Computed values

- Ti<sub>3</sub>RuPd<sub>4</sub>(110) surface (P4/mmm, no. 123), 11.2 Å thick film: r2SCAN vacuum work function 4.42 eV
- ZrIr(001) surface (Cmcm, no. 63), 8.6 Å thick film: HSE06 electronic density of states near the Fermi level (within about 0.2 eV) 0.573 states/eV per atom